Calculated properties

At the r²SCAN + SOC level, holes in MgZn3S4 [I-42m] shows a thermopower at 300 K for a doping level of 1e+18 cm⁻³ of 606 μV K⁻¹, a thermopower at 300 K for a doping level of 1e+19 cm⁻³ of 409 μV K⁻¹, a thermopower at 300 K for a doping level of 1e+20 cm⁻³ of 224 μV K⁻¹ and a thermopower at 300 K for a doping level of 1e+21 cm⁻³ of 79 μV K⁻¹.